DFT results

| crystal | space group | method | result |
|---|---|---|---|
| TlZnMoO₄(OH) | #12 | r2SCAN+rVV10 | formation energy from the elements -1.64 eV/atom |
| Cs₂AgCuO₂ | #12 | r2SCAN+rVV10 | pressure coefficient of the mean refractive index 40.10 10⁻³ per GPa; stress-optical constant C_max 51.8 per TPa; largest longitudinal-mode acousto-optic figure of merit 188.28 10⁻¹⁵ s³/kg; maximum Brillouin figure of merit n⁷p²/(ρv) 956.6 10⁻⁹ m² s/kg |